RePt [P-3m1] by r²SCAN -> volume per atom 15.0 Å^3/atom
Sc3ThTiCN4 [C2/m] by r²SCAN -> volume per atom 12.7 Å^3/atom